DFT results

An In atom (bonded to 4 O; 3.92 Å from the defect) at an O vacancy holding one H (charge +1; as H on metal; the missing O was bonded to 4 In; nearest metals In at 2.0 Å, In at 2.3 Å, In at 2.5 Å, In at 2.9 Å and Zn at 3.4 Å) in non-crystalline In-Zn oxide of metal composition In:Zn = 5:1 was studied in r2SCAN meta-GGA (remark: such values missed their lab check, which had only other elements; a learned potential made the glass), where its ¹¹⁵In NMR quadrupolar coupling parameter C_Q equals 360 MHz and its quadrupolar asymmetry parameter ηQ equals 0.22.